1. CuAu-ordered Al0.5Ga0.5N: optPBE-vdW alloy formation enthalpy from the F-43m parent compounds GaN and AlN 1.488 meV per atom
2. Ba2LaAsO6 [C2/m, monoclinic]: r2SCAN V/N 14.9 A^3/atom
3. NaScBi2O6 [R3, rhombohedral], (0001) plane strained biaxially by +1.5%: PBEsol lowest zone-centre optic mode frequency (negative when imaginary) 110.4 cm^-1
4. TiRuRhAl [P4mm]: PBEsol calculated energy band gap 0.00 eV
5. AgCu2AsO4 [Pmn21]: PBEsol (remark: without LO-TO splitting) maximum zone-center phonon frequency (no LO-TO splitting) 762 cm^-1
6. AgTlS [P-6m2, hexagonal]: RPA@r2SCAN enthalpy of formation -0.30 eV/atom [measured: AgTlS (phase not stated): formation enthalpy -72.9 kJ/mol (298 K, EMF)]
7. In3Al3P5Bi [Cm, monoclinic]: HSE06 lowest zone-centre optic mode frequency (negative when imaginary) 41.67 cm^-1
8. IO2F [Cc, monoclinic], +3% biaxial strain in (010), no Poisson relaxation: GW (G0W0@r2SCAN) calculated E_g (direct) 4.058 eV
9. HgBe3S2Se2 [Pmm2, orthorhombic], (001) plane strained biaxially by +1.6%: WC calculated E_g (direct) 1.446 eV
10. ZrCoNiZn [F-43m], +1% uniaxial strain along [111], other dimensions held: PBEsol DOS near E_F (about ±0.2 eV) 0.837 states/eV per atom, mean magnitude of the group velocity on the Fermi surface 3.110 10⁵ m/s, E_strained − E_unstrained 1.068 meV per atom, uniaxial tensile stress (negative in compression) 2.554 GPa
11. Ba2AuP [R3m, rhombohedral]: optB88-vdW (remark: without LO-TO splitting) maximum zone-center phonon frequency (no LO-TO splitting) 214 cm^-1
12. Ti3PtN [Pm-3m, cubic]: r2SCAN lowest zone-centre optic mode frequency (negative when imaginary) 114.7 cm^-1
13. B2 CoGa [Pm-3m, cubic], +3% biaxial strain in (111), no Poisson relaxation: MACE-MPA-0 (machine-learned potential) (remark: without LO-TO splitting) maximum zone-center phonon frequency (no LO-TO splitting) 197 cm^-1
14. Cs3Ag3P2 [R-3m, rhombohedral]: HSE06 calculated E_g (direct) 2.141 eV
15. CdB2PbO6 [R-3, rhombohedral], (10-10) plane strained biaxially by -1.2%: PBEsol (remark: without LO-TO splitting) maximum zone-center phonon frequency (no LO-TO splitting) 1221 cm^-1
16. SnO [Pmn21, orthorhombic], [100]–[010] shear strain: +1.5%: HSE06 calculated energy band gap 2.08 eV [measured: unstrained SnO (P4/nmm): band gap 0.7 eV (indirect, approximate)]